Computed values

When the (10-10) surface of YbZnPb in P63mc (8.1 Å film) is calculated with GGA-PBEsol, the work function is 4.26 eV. When the (10-10) intermetallic Ba2Ag surface in #164 (d_slab = 12.3 Å) is calculated with TM, the work function is 2.32 eV. We ran LDA on the (1 1 0) face of rhodium platinum germanide RhPtGe in #216 (d_slab = 4.1 Å) and found that its work function is 5.39 eV. When the (100) surface of Ni8Cu3 in C2/m (3.8 Å film) is calculated with HSE (remark: doubtful), the work function is 4.21 eV. When the (1 0 0) intermetallic CaZnGa3 surface in #107 (d_slab = 8.3 Å) is calculated with OFR2, the work function is 3.96 eV. When the (10-10) intermetallic MgCu2 surface in #194 (d_slab = 4.3 Å) is calculated with r²SCAN, the work function is 3.74 eV. We ran SOGGA on the (11-20) face of barium zirconium palladium antimonide BaZrPd2Sb2 in #164 (d_slab = 9.1 Å) and found that its work function is 3.53 eV. When a (001) film of ScZnIn2 (about 7 Å thick ({0001} on the underlying hexagonal axes), with Hg for the outermost In) is calculated with GGA-PBEsol, the work function is 4.01 eV.